First-principles data

Formula	Space group	Functional	CBM effective mass [m0]	measured
rock-salt yttrium mononitride	-	r2SCAN	0.22	-
hexagonal calcium manganese arsenide (CaMn$_2$As$_2$)	P6$_3$/mmc, no. 194	r2SCAN	0.91	-
cubic calcium ruthenium hydride (Ca$_2$RuH$_6$)	Fm$\bar{3}$m, no. 225	r2SCAN	0.72	-
CaGeN2	P212121	r2SCAN	0.35	-
cubic YCr$_2$Ga intermetallic	Fm$\bar{3}$m, no. 225	r2SCAN+rVV10	0.45	-
rhombohedral zinc orthotellurate	R3, no. 146	r2SCAN	0.27	-
Cs2AgSnCl5	Ima2	r2SCAN	0.91	-
monoclinic thorium titanate	C2/m, no. 12	r2SCAN+rVV10	2.21	-
cubic rubidium lead tin bromide (Rb$_2$PbSnBr$_6$)	Fm$\bar{3}$m, no. 225	r2SCAN+rVV10	0.25	-
trigonal Lu$_2$Cu$_2$SeS$_3$	P3m1, no. 156	r2SCAN	0.71	-
rock-salt AgBr	Fm-3m	r2SCAN	0.22	electron mass 0.287 m_e (polaron)
cubic strontium stannate	Pm$\bar{3}$m, no. 221	r2SCAN	0.23	-
Ca2ThP2Br2	R-3m	r2SCAN+rVV10, without spin-orbit coupling	0.74	-
tetragonal silver gold iodide (AgAuI$_2$)	I$\bar{4}$2d, no. 122	r2SCAN+rVV10	0.14	-
orthorhombic Cs$_2$MnGeCl$_6$	Amm2, no. 38	r2SCAN+rVV10	0.74	-
cubic cesium silver antimony bromide	-	r2SCAN+rVV10	0.28	-
6H-PbI2	P3m1	r2SCAN+rVV10	0.39	-
cubic perovskite silver tantalate	-	r2SCAN+rVV10	0.40	-
tetragonal silver gold iodide (Ag$_3$AuI$_4$)	P$\bar{4}$2m, no. 111	r2SCAN+D4	0.24	-
monoclinic CaCdZnP₂	P2₁/m	r2SCAN	0.30	-
rhombohedral Cd$_2$ScSbO$_6$	R3, no. 146	r2SCAN	0.32	-
hexagonal potassium zinc arsenide (KZnAs)	P6$_3$/mmc, no. 194	r2SCAN	0.10	-
rhombohedral indium chromium selenide (InCr$_3$Se$_6$)	R$\bar{3}$, no. 148	r2SCAN	0.97	-
orthorhombic TlSeH	Cmc2$_1$, no. 36	r2SCAN	0.40	-